orthorhombic InS, -1.5% biaxial strain in the (001) plane; PET-MAD-S 1.6 (machine-learned potential) (remark: doubtful: it relaxed to a cell whose proportions differ from the given one's by over 8%); energy relative to the unstrained cell 3.375 meV/atom; mean in-plane stress, positive in tension -1.501 GPa